Calculated properties

Compound & Space group & Theory & Result \\
\hline
Mg$_2$CdZnSe$_4$ & I$\bar{4}$2m & r2SCAN+rVV10 & hole mass (in the ab plane) 0.95 m_e; hole mass (along c) 1.0 m_e \\
GaTeF & Pnnm & r2SCAN+rVV10 shifted to the HSE06 gap & refractive index at 589 nm (along a) 2.47; refractive index at 589 nm (along b) 2.42; refractive index at 589 nm (along c) 2.85 \\